DFT results

| Compound | Symmetry | Method | Result |
|---|---|---|---|
| NbNi₄Ga | C2/m, #12 | DFT (r2SCAN) | reflectivity at 450 nm 58 %; reflectivity at 550 nm 55 %; reflectivity at 633 nm 53 %; reflectivity at 650 nm 53 % |
| V₄CrSi₃ | I4/mcm, #140 | DFT (r2SCAN) | average QTAIM atomic volume of V 10.4 Å3; average QTAIM atomic volume of Cr 11.2 Å3; average QTAIM atomic volume of Si 16.2 Å3 |
| Cs2LiRhCl6 | P-3m1 | r2SCAN+rVV10 | splitting of the top two valence bands 0.00 eV |
| ScHf₂Zr₇ | Immm, #71 | DFT (r2SCAN) | N_3d(EF) of Sc in states/(eV·Sc atom) 0.68; N_5d(EF) of Hf in states/(eV·Hf atom) 0.62; N_4d(EF) of Zr in states/(eV·Zr atom) 0.91 |
| CaP2S6 | C2/c | r2SCAN with spin–orbit coupling | r2SCAN band gap with spin-orbit coupling 2.43 eV |
| RbUOBr4 | C2/m | r2SCAN+rVV10 | n(Rb 4p) per atom summed over filled states 6.0; occupied Rb 4p band center relative to the valence band maximum -9.71 eV; n(U 6d) per atom summed over filled states 1.8; occupied U 6d band center relative to the valence band maximum -3.19 eV; n(U 5f) per atom summed over filled states 2.7; occupied U 5f band center relative to the valence band maximum -1.33 eV |
| BaAs₂ | Pc, #7 | r2SCAN+rVV10 shifted to the HSE06 gap | RI (589 nm, ⊥ bc plane) 3.43; index of refraction along b at a wavelength of 589 nm 4.03; RI at 589 nm (along c) 4.10 |
| Zr₂Fe₃Ru | P6₃/mmc, #194 | hybrid DFT (HSE06) | computed bandgap 0.00 eV |
| CaLa2ZrAs4 | P2/m | r2SCAN+rVV10 | absorptive part of the interband relative permittivity at 0.5 eV 5.3; absorptive part of the interband relative permittivity at 0.75 eV 11; absorptive part of the interband relative permittivity at 1 eV 13; absorptive part of the interband relative permittivity at 1.25 eV 13; absorptive part of the interband relative permittivity at 1.5 eV 12; absorptive part of the interband relative permittivity at 2 eV 12 |
| Ti2Mn2Ir2ZnAl | P-4m2 | DFT (r2SCAN) | shortest Ir–Al bond length 2.63 Å; shortest Mn–Zn bond length 2.63 Å; shortest Ti–Ir bond length 2.63 Å; shortest Ti–Mn bond length 2.63 Å |
| Cu2NiO4 | I41/a | r2SCAN+U shifted to the HSE06 gap | long-wavelength refractive index 3.06; optical dielectric constant 9.37; real part of the complex refractive index at 589 nm 4.15; Δn(λ → ∞) 0.393; double refraction for 589 nm light 0.345; direct-transition absorption onset at α = 1 × 10⁴ cm⁻¹ 2.03 eV |
| Mg8IrSn2 | Immm | DFT (r2SCAN) | n(Ir 5d) per atom summed over filled states 8.8; occupied Ir 5d band center relative to the Fermi level -2.42 eV; n(Sn 5s) per atom summed over filled states 1.8; occupied Sn 5s band center relative to the Fermi level -7.72 eV; n(Sn 5p) per atom summed over filled states 4.4; occupied Sn 5p band center relative to the Fermi level -2.79 eV |